Relaxed structures from a DFT study of P on N's site at the threading mixed (a+c) dislocation in AlN (P63mc)

They can include metastable forms and reference structures, such as a clean host or a free molecule. Learned potentials proposed many of the starting structures, and made any amorphous part.

The defect in the dipole's cell (Al336N335P), relaxed in r2SCAN:
672
Lattice="18.421 -18.8895 1.8583 18.7425 18.8895 -2.6399 0 0 9.9566" pbc="T T T"
N 22.887 11.655 -1.555
N 16.706 11.744 -1.477
Al 27.482 7.236 -1.413
N 19.826 11.697 -1.434
N 15.293 14.508 -1.375
Al 25.93 9.854 -1.276
N 18.456 14.419 -1.258
N 21.546 14.373 -1.29
Al 24.43 7.21 -1.084
Al 13.511 9.947 -1.144
Al 26.066 4.583 -1.045
Al 15.116 7.205 -0.996
Al 22.869 9.872 -1.006
Al 24.454 12.518 -1.028
N 20.376 17.092 -0.984
N 17.29 17.151 -0.979
Al 18.26 7.215 -0.885
Al 21.365 7.203 -0.913
Al 16.657 9.923 -0.943
Al 19.784 9.896 -0.897
Al 15.141 12.66 -0.939
Al 27.894 2.038 -0.766
Al 16.838 4.516 -0.795
Al 19.96 4.52 -0.767
Al 23.036 4.522 -0.84
Al 18.296 12.6 -0.802
Al 21.399 12.567 -0.831
Al 34.48 0.974 -0.652
Al 31.404 1.247 -0.675
Al 24.851 1.856 -0.667
Al 18.685 1.822 -0.573
Al 21.773 1.823 -0.596
Al 16.943 15.332 -0.613
Al 20.057 15.279 -0.586
Al 29.576 -0.479 -0.514
Al 23.597 -0.87 -0.37
Al 26.67 -0.787 -0.374
N 31.866 4.672 -0.312
Al 18.89 18.002 -0.283
Al 25.481 -3.534 -0.093
Al 9.437 0.447 -0.071
Al 33.407 3.7 -0.101
N 30.398 -4.276 -0.005
N 7.099 4.408 -0.011
Al 28.662 -3.445 0.132
Al 6.549 0.762 0.054
Al 3.489 0.851 0.059
Al 27.217 -6.227 0.202
Al 13.17 -3.677 0.234
N 28.978 4.644 0.323
N 8.846 7.103 0.31
Al 5.438 3.515 0.391
N 10.38 4.269 0.486
N 27.434 7.251 0.466
N 10.428 9.926 0.47
Al 30.371 -6.12 0.559
N 8.71 -4.67 0.625
Al 8.625 3.428 0.606
N 25.891 9.88 0.608
Al 11.754 -6.37 0.704
Al 30.546 3.869 0.721
Al 7.206 6.204 0.703
N 11.973 7.119 0.66
N 7.165 -7.278 0.784
N 26.052 4.562 0.835
N 24.411 7.211 0.803
N 13.531 9.95 0.772
N 32.624 -1.586 0.897
Al 29.013 6.401 0.881
N 15.13 7.194 0.916
N 22.846 9.887 0.885
N 24.405 12.556 0.859
Al 10.243 -9.021 0.971
Al 10.261 -3.874 0.991
N 13.681 4.411 0.969
Al 10.371 6.124 1.049
N 18.27 7.209 1.019
N 21.364 7.201 0.983
Al 27.464 9.006 1.035
N 16.667 9.926 0.964
N 19.777 9.904 1.002
N 15.159 12.674 0.97
Al 32.22 -3.41 1.09
N 27.942 1.959 1.117
N 16.858 4.495 1.113
N 19.977 4.506 1.133
N 23.046 4.509 1.052
N 18.284 12.619 1.1
N 21.368 12.593 1.065
Al 8.735 -6.418 1.196
N 5.812 -4.58 1.158
N 31.425 1.387 1.22
N 24.877 1.827 1.232
Al 11.952 8.976 1.205
N 34.49 1.027 1.253
N 12.5 1.611 1.332
N 15.609 1.763 1.319
N 18.707 1.802 1.329
N 21.796 1.804 1.305
Al 25.979 6.348 1.306
N 20.009 15.313 1.314
N 16.906 15.355 1.291
N 29.552 -0.521 1.357
Al 27.62 3.748 1.39
Al 13.561 6.258 1.423
Al 24.403 8.984 1.366
Al 13.525 11.787 1.366
N 7.79 -1.976 1.494
N 20.532 -0.905 1.541
N 23.616 -0.894 1.53
N 26.678 -0.827 1.52
Al 12.164 3.439 1.545
Al 22.926 6.306 1.544
Al 15.082 9.023 1.464
Al 22.904 11.65 1.534
N 4.717 -1.845 1.599
N 11.319 -1.332 1.634
N 14.352 -0.992 1.638
N 17.443 -0.916 1.574
Al 34.251 -0.806 1.595
Al 24.616 3.635 1.644
Al 16.717 6.315 1.6
Al 19.839 6.312 1.636
Al 18.221 9.013 1.582
Al 21.329 8.989 1.551
Al 16.692 11.727 1.592
Al 19.824 11.685 1.645
N 18.846 18.041 1.614
N 19.197 -14.367 1.724
N 22.329 -14.416 1.708
Al 7.373 -3.756 1.722
N 22.358 -3.611 1.747
Al 31.313 -0.508 1.748
Al 15.325 3.583 1.722
Al 15.26 14.458 1.687
N 19.247 -3.609 1.762
N 25.499 -3.576 1.816
N 9.411 0.48 1.791
Al 18.454 3.614 1.78
Al 21.551 3.613 1.757
N 33.382 3.782 1.77
Al 21.533 14.35 1.793
Al 18.434 14.389 1.815
Al 18.83 -17.993 1.939
N 16.147 -14.277 1.879
N 20.932 -11.757 1.944
N 24.088 -11.738 1.929
N 20.944 -6.31 1.877
N 24.092 -6.295 1.926
N 16.168 -3.626 1.869
N 6.557 0.805 1.942
Al 23.38 0.923 1.947
Al 26.482 1.005 1.887
Al 29.582 1.394 1.917
N 17.829 -11.65 1.962
N 19.377 -8.959 2.034
N 22.614 -8.983 2.016
N 17.826 -6.29 1.964
Al 4.382 -3.653 1.973
N 28.682 -3.462 2.03
Al 14.128 0.837 2.014
N 3.506 0.885 1.957
Al 17.201 0.9 1.996
Al 20.288 0.909 1.982
Al 33.036 2 2.025
N 16.312 -8.974 2.126
N 25.732 -9.016 2.065
N 27.238 -6.247 2.112
N 13.146 -3.756 2.1
Al 17.272 17.113 2.095
Al 20.352 17.062 2.091
Al 20.729 -15.315 2.213
N 14.761 -11.61 2.241
N 14.765 -6.335 2.185
Al 19.024 -1.796 2.216
Al 22.113 -1.792 2.195
Al 25.208 -1.748 2.212
Al 28.299 -1.618 2.213
Al 11.17 0.521 2.179
Al 17.651 -15.276 2.293
Al 15.948 -1.816 2.289
Al 9.485 -1.493 2.333
Al 6.337 -1.03 2.276
Al 3.231 -0.936 2.329
N 5.458 3.556 2.297
Al 22.505 -12.651 2.445
Al 20.987 -9.901 2.448
N 13.25 -8.971 2.445
Al 20.823 -4.496 2.383
Al 23.956 -4.474 2.417
Al 12.899 -1.966 2.397
Al 19.343 -12.613 2.467
Al 19.397 -7.155 2.545
Al 22.525 -7.164 2.519
N 30.418 -6.126 2.481
Al 17.736 -4.489 2.462
N 8.638 3.43 2.495
N 30.41 3.706 2.491
Al 16.31 -12.541 2.635
Al 17.857 -9.889 2.626
Al 24.156 -9.938 2.575
Al 25.669 -7.182 2.612
N 11.705 -6.341 2.583
Al 27.133 -4.399 2.566
N 7.235 6.221 2.616
N 11.721 -11.599 2.661
Al 16.333 -7.196 2.692
Al 14.713 -4.545 2.655
Al 8.188 1.587 2.65
Al 5.108 1.726 2.656
Al 2.022 1.788 2.655
Al 27.272 -9.942 2.762
N 10.137 -3.661 2.763
Al 31.955 4.604 2.801
N 28.954 6.363 2.761
N 8.873 8.937 2.819
Al 14.819 -9.856 2.878
N 10.196 -8.997 2.851
Al 28.815 -7.111 2.875
N 27.418 8.981 2.918
Al 13.289 -12.488 3.031
Al 13.286 -7.206 3.007
N 32.17 -3.43 2.971
N 10.426 6.125 2.971
N 8.681 -6.365 3.074
Al 11.697 -4.552 3.098
Al 30.435 -4.29 3.079
Al 7.104 4.37 3.051
N 11.984 8.963 3.121
N 25.926 6.314 3.192
Al 11.777 -9.856 3.261
N 27.521 3.674 3.254
N 13.589 6.243 3.334
N 24.366 8.967 3.255
N 13.549 11.795 3.283
Al 10.255 -7.25 3.444
N 12.146 3.449 3.438
Al 29.088 4.62 3.44
N 22.887 6.282 3.438
Al 8.817 7.09 3.371
N 15.098 9.02 3.374
N 21.31 8.982 3.446
N 22.887 11.654 3.423
N 34.216 -0.77 3.487
N 24.552 3.594 3.536
N 16.712 6.301 3.505
N 19.815 6.295 3.535
N 18.219 9.012 3.484
Al 10.395 9.919 3.53
N 16.705 11.744 3.501
N 19.825 11.697 3.544
N 7.275 -3.671 3.587
N 31.293 -0.524 3.619
N 15.304 3.562 3.628
Al 10.426 4.297 3.571
Al 27.483 7.236 3.565
N 15.292 14.507 3.603
Al 8.828 -4.63 3.742
N 18.42 3.589 3.683
N 21.504 3.581 3.655
Al 11.955 7.128 3.72
Al 25.932 9.854 3.702
N 18.456 14.418 3.72
N 21.547 14.371 3.688
N 18.845 -17.957 3.84
N 23.331 0.884 3.848
N 26.433 0.958 3.789
N 29.537 1.333 3.806
Al 13.506 9.947 3.833
Al 7.213 -7.261 3.881
N 4.316 -3.609 3.864
N 14.102 0.802 3.909
N 17.166 0.867 3.895
N 20.245 0.876 3.883
N 33.024 2.049 3.905
Al 26.066 4.583 3.933
Al 24.431 7.21 3.895
Al 32.625 -1.655 3.968
Al 13.659 4.453 4.03
Al 15.115 7.205 3.982
Al 16.656 9.922 4.035
Al 22.87 9.871 3.972
Al 24.455 12.516 3.95
Al 15.139 12.66 4.039
N 17.289 17.149 3.999
N 20.377 17.088 3.993
N 20.746 -15.28 4.116
N 18.983 -1.83 4.115
N 22.074 -1.826 4.096
N 25.173 -1.79 4.112
N 28.259 -1.68 4.108
N 11.152 0.552 4.054
Al 23.036 4.522 4.138
Al 18.26 7.215 4.094
Al 21.365 7.203 4.066
Al 19.784 9.895 4.082
Al 21.399 12.566 4.147
N 17.658 -15.238 4.187
N 15.908 -1.856 4.184
N 9.427 -1.387 4.235
N 6.279 -0.977 4.177
N 3.178 -0.893 4.228
Al 27.893 2.037 4.213
Al 16.837 4.516 4.184
Al 19.959 4.52 4.212
Al 18.296 12.599 4.176
N 19.344 -12.583 4.345
N 22.516 -12.619 4.329
Al 5.826 -4.604 4.255
N 20.795 -4.517 4.286
N 23.937 -4.501 4.323
N 12.881 -2.021 4.275
Al 34.48 0.975 4.325
Al 31.404 1.248 4.303
Al 24.85 1.855 4.311
N 20.983 -9.892 4.395
N 19.379 -7.167 4.422
N 22.51 -7.176 4.404
N 17.698 -4.52 4.354
Al 12.502 1.676 4.402
Al 15.592 1.794 4.393
Al 18.685 1.821 4.405
Al 21.773 1.822 4.383
Al 16.943 15.33 4.365
Al 20.058 15.276 4.392
N 16.293 -12.516 4.523
N 17.847 -9.883 4.5
N 24.157 -9.936 4.463
N 25.671 -7.198 4.525
N 14.655 -4.582 4.538
N 27.129 -4.435 4.482
Al 29.574 -0.48 4.466
N 8.136 1.65 4.541
Al 17.36 -17.05 4.567
N 16.298 -7.211 4.581
Al 7.738 -2.051 4.593
Al 20.511 -0.886 4.618
Al 23.596 -0.872 4.609
Al 26.667 -0.793 4.605
N 1.978 1.827 4.553
N 5.066 1.772 4.553
Al 4.688 -1.88 4.675
Al 11.29 -1.212 4.73
Al 14.339 -0.949 4.715
Al 17.427 -0.891 4.652
N 31.868 4.675 4.666
Al 18.89 17.996 4.694
Al 19.236 -14.391 4.812
Al 22.35 -14.438 4.793
N 14.788 -9.861 4.762
N 28.843 -7.129 4.792
Al 19.237 -3.59 4.842
Al 22.336 -3.591 4.82
N 13.245 -12.503 4.909
Al 20.947 -11.734 4.875
Al 22.585 -8.992 4.932
N 13.234 -7.233 4.89
Al 25.471 -3.55 4.887
Al 9.437 0.448 4.908
Al 33.409 3.703 4.878
Al 16.206 -14.314 4.972
Al 24.088 -11.752 5.014
Al 19.408 -8.967 4.959
Al 20.938 -6.288 4.973
Al 24.067 -6.286 5.005
N 11.616 -4.632 4.966
N 30.396 -4.277 4.972
Al 16.17 -3.6 4.953
Al 6.549 0.761 5.03
Al 3.489 0.851 5.035
N 7.099 4.412 4.967
Al 17.861 -11.664 5.065
N 11.733 -9.879 5.141
Al 25.698 -9.019 5.136
Al 17.839 -6.28 5.052
Al 28.658 -3.449 5.11
Al 16.356 -8.975 5.22
Al 27.204 -6.235 5.178
Al 13.174 -3.68 5.212
Al 14.816 -11.632 5.334
N 10.2 -7.281 5.323
Al 14.793 -6.317 5.277
N 28.978 4.646 5.3
N 8.843 7.103 5.288
Al 5.438 3.518 5.365
N 27.435 7.251 5.444
N 10.424 9.927 5.445
Al 13.3 -8.983 5.537
Al 30.366 -6.121 5.536
N 10.379 4.271 5.464
N 8.711 -4.674 5.602
Al 8.624 3.431 5.585
N 11.971 7.12 5.639
N 25.892 9.88 5.586
Al 11.761 -6.372 5.681
Al 30.547 3.873 5.697
Al 7.201 6.208 5.688
N 13.529 9.95 5.749
Al 11.782 -11.626 5.76
N 7.166 -7.28 5.762
N 26.052 4.562 5.813
N 24.411 7.212 5.781
N 24.406 12.556 5.837
Al 10.249 -9.022 5.948
N 32.622 -1.587 5.874
N 13.681 4.412 5.947
Al 29.014 6.402 5.859
N 15.13 7.194 5.895
N 16.666 9.926 5.942
N 22.846 9.887 5.863
N 15.158 12.674 5.948
Al 10.264 -3.878 5.967
N 23.046 4.509 6.03
Al 10.37 6.125 6.027
N 18.27 7.209 5.997
N 21.364 7.201 5.961
Al 27.466 9.007 6.013
N 19.777 9.904 5.981
N 21.368 12.593 6.043
N 5.813 -4.583 6.136
Al 32.219 -3.411 6.068
N 27.943 1.96 6.095
N 16.858 4.495 6.091
N 19.977 4.506 6.112
N 18.284 12.619 6.078
Al 8.738 -6.42 6.173
N 34.486 1.022 6.23
N 31.425 1.385 6.198
N 24.877 1.827 6.21
Al 11.949 8.976 6.182
N 29.551 -0.52 6.336
N 12.5 1.611 6.31
N 15.609 1.763 6.297
N 18.707 1.802 6.308
N 21.796 1.804 6.283
Al 25.979 6.348 6.284
Al 24.404 8.985 6.345
Al 13.524 11.787 6.344
N 20.009 15.312 6.292
N 16.905 15.354 6.27
Al 27.621 3.749 6.368
Al 13.561 6.259 6.402
Al 15.081 9.024 6.441
N 17.319 -17.008 6.463
N 7.793 -1.981 6.471
N 20.532 -0.905 6.519
N 23.615 -0.895 6.508
N 26.677 -0.827 6.498
Al 12.164 3.439 6.523
Al 22.927 6.307 6.522
Al 21.329 8.989 6.529
Al 22.904 11.65 6.512
N 4.719 -1.85 6.576
N 11.321 -1.332 6.612
N 14.353 -0.992 6.616
N 17.444 -0.916 6.553
Al 34.249 -0.809 6.573
Al 24.616 3.636 6.622
Al 16.716 6.315 6.579
Al 19.839 6.312 6.614
Al 18.221 9.013 6.56
Al 16.692 11.727 6.571
Al 19.824 11.685 6.623
N 18.846 18.04 6.592
N 19.201 -14.36 6.704
N 22.327 -14.412 6.693
Al 7.375 -3.759 6.699
N 19.25 -3.611 6.742
N 22.354 -3.613 6.725
Al 31.312 -0.509 6.726
Al 15.325 3.583 6.7
Al 21.552 3.613 6.735
N 33.379 3.781 6.748
Al 15.26 14.458 6.665
N 20.933 -11.74 6.756
N 19.388 -8.964 6.839
N 22.602 -8.988 6.818
N 16.17 -3.626 6.845
N 25.497 -3.578 6.793
N 9.412 0.477 6.769
Al 18.454 3.615 6.758
Al 18.434 14.389 6.794
Al 21.533 14.35 6.771
Al 18.83 -17.992 6.916
N 16.149 -14.273 6.858
N 24.08 -11.732 6.926
N 17.832 -6.295 6.943
N 20.946 -6.315 6.875
N 24.088 -6.302 6.907
N 6.563 0.792 6.918
N 3.51 0.874 6.933
Al 23.38 0.923 6.925
Al 26.482 1.005 6.864
Al 29.584 1.398 6.895
N 17.839 -11.643 6.959
N 25.718 -9.015 7.042
Al 4.384 -3.656 6.951
N 28.681 -3.462 7.007
Al 14.128 0.837 6.992
Al 17.201 0.9 6.975
Al 20.288 0.909 6.96
Al 33.035 1.998 7.002
Al 20.989 -9.902 7.149
N 16.33 -8.974 7.106
N 27.236 -6.247 7.088
N 13.148 -3.756 7.078
Al 17.273 17.113 7.074
Al 20.352 17.062 7.07
Al 20.729 -15.316 7.189
N 14.765 -11.61 7.219
N 14.769 -6.336 7.161
Al 19.025 -1.797 7.195
Al 22.112 -1.794 7.173
Al 25.208 -1.749 7.188
Al 28.299 -1.618 7.19
Al 11.171 0.52 7.157
Al 17.653 -15.273 7.266
Al 15.948 -1.817 7.265
Al 9.487 -1.498 7.311
Al 6.34 -1.038 7.253
Al 3.234 -0.944 7.306
N 5.479 3.526 7.269
Al 19.38 -12.594 7.417
Al 22.468 -12.631 7.395
N 13.257 -8.97 7.419
Al 17.738 -4.493 7.435
Al 20.823 -4.501 7.37
Al 23.953 -4.479 7.391
Al 12.9 -1.966 7.374
Al 24.115 -9.914 7.531
Al 19.397 -7.199 7.495
Al 22.528 -7.209 7.472
N 30.417 -6.126 7.459
Al 27.132 -4.399 7.543
N 8.643 3.429 7.474
N 30.408 3.703 7.467
Al 16.316 -12.537 7.618
N 11.723 -11.598 7.639
Al 17.903 -9.866 7.588
Al 25.667 -7.183 7.589
N 11.707 -6.34 7.56
Al 14.715 -4.546 7.632
Al 8.189 1.584 7.626
Al 5.116 1.707 7.631
Al 2.025 1.771 7.632
N 7.235 6.22 7.595
Al 27.265 -9.942 7.733
Al 16.336 -7.197 7.669
N 10.137 -3.66 7.739
N 28.952 6.362 7.74
Al 14.829 -9.855 7.849
N 10.199 -8.996 7.828
Al 31.953 4.601 7.779
N 8.903 8.934 7.793
Al 28.813 -7.111 7.851
N 32.17 -3.43 7.949
N 10.429 6.123 7.95
N 27.415 8.98 7.896
Al 13.292 -12.486 8.01
Al 13.288 -7.206 7.984
Al 7.108 4.366 8.028
N 8.682 -6.365 8.052
Al 11.698 -4.551 8.075
Al 30.435 -4.291 8.057
N 11.993 8.963 8.099
Al 11.781 -9.855 8.237
N 27.521 3.675 8.232
N 25.925 6.314 8.17
N 24.365 8.967 8.233
N 13.59 6.242 8.312
Al 8.82 7.088 8.348
N 13.551 11.795 8.262
Al 10.257 -7.249 8.422
N 12.147 3.449 8.416
Al 29.088 4.62 8.419
N 22.886 6.282 8.416
N 15.101 9.02 8.352
N 21.31 8.983 8.424
N 34.216 -0.771 8.465
N 24.552 3.595 8.514
Al 10.426 4.295 8.549
N 16.713 6.301 8.484
N 19.815 6.295 8.514
N 18.22 9.012 8.463
Al 10.411 9.919 8.511
N 7.275 -3.671 8.565
N 31.293 -0.524 8.597
N 15.304 3.562 8.607
N 21.504 3.582 8.633
Al 8.829 -4.629 8.72
N 18.421 3.59 8.662
Al 11.957 7.128 8.699
N 18.845 -17.964 8.817
N 4.316 -3.609 8.842
N 23.332 0.885 8.826
N 26.434 0.961 8.766
N 29.539 1.335 8.785
Al 7.213 -7.261 8.86
Al 32.625 -1.655 8.946
N 14.101 0.803 8.887
N 17.166 0.868 8.874
N 20.245 0.877 8.861
N 33.024 2.048 8.882
N 11.151 0.553 9.033
Al 13.659 4.453 9.008
N 20.747 -15.304 9.093
N 18.985 -1.826 9.093
N 22.075 -1.823 9.074
N 25.178 -1.781 9.089
N 28.26 -1.677 9.085
N 17.643 -15.258 9.159
Al 5.826 -4.604 9.234
N 15.905 -1.85 9.16
N 9.428 -1.389 9.214
N 6.278 -0.978 9.156
N 3.178 -0.893 9.206
N 22.519 -12.685 9.302
N 19.338 -12.643 9.32
N 17.686 -4.497 9.327
N 20.796 -4.516 9.268
N 23.949 -4.475 9.296
N 12.88 -2.019 9.253
P 20.992 -9.889 9.371
N 24.219 -9.909 9.45
N 19.329 -7.134 9.401
N 22.565 -7.144 9.385
Al 12.501 1.677 9.38
Al 15.592 1.794 9.371
Al 17.356 -17.062 9.544
N 16.292 -12.517 9.502
N 17.79 -9.857 9.491
N 25.689 -7.188 9.506
N 14.65 -4.577 9.517
N 27.134 -4.43 9.461
N 8.135 1.648 9.518
N 1.978 1.825 9.532
N 5.066 1.769 9.531
N 16.28 -7.201 9.562
Al 7.737 -2.052 9.572
Al 17.427 -0.889 9.629
Al 20.512 -0.884 9.596
N 14.756 -9.865 9.735
Al 4.687 -1.88 9.654
Al 11.29 -1.211 9.708
Al 14.337 -0.946 9.692
Al 22.372 -14.491 9.757
Al 19.218 -14.437 9.781
N 28.851 -7.129 9.772
Al 19.236 -3.587 9.817
Al 22.338 -3.588 9.798
Al 16.204 -14.316 9.949
N 13.242 -12.507 9.888
N 13.225 -7.232 9.869
Al 20.939 -6.302 9.931
N 11.612 -4.629 9.944
Al 16.162 -3.589 9.932
Al 20.943 -11.974 10.022
Al 17.869 -11.66 10.025
Al 24.08 -11.748 9.974
Al 17.808 -6.241 10.025
Al 24.099 -6.24 9.976
N 11.722 -9.88 10.119
Al 25.754 -9.014 10.112
Al 19.217 -8.853 10.123
Al 22.792 -8.876 10.096
Al 16.299 -8.968 10.196
Al 14.813 -11.633 10.312
N 10.196 -7.28 10.302
Al 14.779 -6.309 10.258
Al 13.283 -8.983 10.519
Al 11.78 -11.627 10.738
N 17.318 -17.011 11.442
